Calculated properties

| Compound | Symmetry | Case | Method | Surface energy per unit area [J m-2] |
|---|---|---|---|---|
| TiIr7 | Fm-3m | (110) facet | r²SCAN | 3.03 |